DFT results

monoclinic aluminum niobate, shear strain of +3.6% between the [001] and [010] directions
functional: HSE06@PBE
calculated E_gap: 5.66 eV

AlGaInN5Sc2 (Cm), (001)-plane biaxial strain: +3%, cell clamped out of plane
functional: DFT (PBE)
calculated E_gap: 1.63 eV

C8Si7Sn (R3m)
functional: PBEsol+D3(BJ)
calculated E_gap: 0.22 eV

rock-salt BaS (Fm-3m), +2% uniaxial strain along [110], other dimensions held
functional: GW (G₀W₀@LDA)
calculated E_gap: 3.51 eV
lab value: unstrained BaS (Fm-3m): band gap = 3.78 eV

GaInO3 (R3c), -3% equibiaxial strain in (11-20)
functional: DFT (PBE)
calculated E_gap: 1.63 eV
lab value: unstrained GaInO3 (β-Ga2O3 type, C2/m): band gap = 3.3 eV (approximate)

BiNaO6Sn2 (P4mm)
functional: DFT (PBE)
calculated E_gap: 0.91 eV

D023 MnPd3 (I4/mmm), non-spin-polarized
functional: DFT (PBE)
calculated E_gap: 0.00 eV

InGaAl2SbAs3 (Pm), at 2 GPa
functional: DFT (PBEsol)
calculated E_gap: 0.00 eV